the gas-phase reaction HfCpCl3 + SiH(OSiH3)3 → HfHCpCl2 + SiCl(OSiH3)3, second reactant: a molecular model of a hydride; surface modeled: silica / r2SCAN-D4//ωB97X-D3(BJ) (remark: not checked against measurements; the saddle lies below the separated products; another of the model's groups binds in the highest saddle, which may lie too low) / Δ‡H at 298 K (singlet PES, referenced to separated reactants) 68.9 kJ mol⁻¹
SiCl$_3$ + CHF$_3$ abstraction channel of the gas-phase SiHCl$_3$ + CF$_3$ reaction / PBE0-D3(BJ)//ωB97X-D3(BJ) (remark: the same calculation in ωB97M-V missed its lab check on activation energies) / activation enthalpy at 298 K relative to the separated reactants on the doublet surface 7.1 kJ mol⁻¹
addition WO2Cl2(g) + H2(g) → W(OH)2Cl2(g) / r2SCAN-D4//ωB97X-D3(BJ) (remark: not checked against measurements; strong spin-orbit coupling is left out) / Δ‡H at 298 K (singlet PES, referenced to separated reactants) 231.1 kJ mol⁻¹
gas-phase oxygen atom transfer reaction WO$_2$Cl$_2$ + CO → WOCl$_2$ + CO$_2$ / PW6B95-D3(BJ)//ωB97X-D3(BJ) (remark: the same calculation in ωB97M-V missed its lab check on activation energies; the saddle lies below the separated products; strong spin-orbit coupling is left out) / Δ‡H at 298 K (singlet PES, referenced to separated reactants) 96.8 kJ mol⁻¹
gas-phase reaction Al(CH3)2I → Al(CH2)I + CH4 / r2SCAN+rVV10//PBE0-D3(BJ) (remark: the same calculation in ωB97M-V missed its lab check on main-group barriers) / activation enthalpy at 298 K (one step) 312.8 kJ mol⁻¹
ligand redistribution Ta(CH$_3$)$_3$Cl$_2$(g) + Si$_2$H$_6$(g) → TaH(CH$_3$)$_2$Cl$_2$(g) + CH$_3$SiH$_2$SiH$_3$(g) / ωB97M-V//ωB97X-D3(BJ) (remark: not checked against measurements) / Δ‡H at 298 K (singlet PES, referenced to separated reactants) 111.9 kJ mol⁻¹
silyl-transfer reaction GaF$_3$ + SiH$_2$Cl$_2$ → Ga(SiHCl$_2$)F$_2$ + HF in the gas phase / PBE0-D3(BJ)//ωB97X-D3(BJ) (remark: not checked against measurements) / Δ‡H at 298 K (singlet PES, referenced to separated reactants) 114.4 kJ mol⁻¹
gas-phase reaction Zn(OEt)2 + H2S → Zn(OEt)(SH) + EtOH / r2SCAN-D4//PBE0-D3(BJ) (remark: not checked against measurements; the reactants first form a complex; the barrier from the reactants' complex may be much higher) / one-step barrier height in enthalpy at 298 K with respect to the free reactants -30.6 kJ mol⁻¹
the gas-phase reaction Zr(NHtBu)(OMe)3 → Zr(NH2)(OMe)3 + Me2C=CH2 / ωB97M(2)//PBE0-D3(BJ) (remark: not checked against measurements) / enthalpy of activation at 298 K (one step) 290.3 kJ mol⁻¹
gas-phase reaction SeH(NiPr2) → SeH(NHiPr) + propene / ωB97M(2)//PBE0-D3(BJ) (remark: not checked against measurements) / enthalpy of activation at 298 K (one step) 268.2 kJ mol⁻¹
the gas-phase reaction HfCl4 + SiH(OSiH3)3 → HfHCl3 + SiCl(OSiH3)3, second reactant: a molecular model of a hydride; surface modeled: silica / r2SCAN-D4//ωB97X-D3(BJ) (remark: not checked against measurements; the saddle lies below the separated products; another of the model's groups binds in the highest saddle, which may lie too low) / Δ‡H at 298 K (singlet PES, referenced to separated reactants) 59.5 kJ mol⁻¹
gas-phase reaction Mo(CO)5 + Si(OH)(OSiH3)3 → MoH(OSi(OSiH3)3)(CO)5, second reactant: a molecular model of a lone silanol; surface modeled: silica / r2SCAN-D4//ωB97X-D3(BJ) (remark: not checked against measurements) / Δ‡H at 298 K (singlet PES, referenced to separated reactants) 59.8 kJ mol⁻¹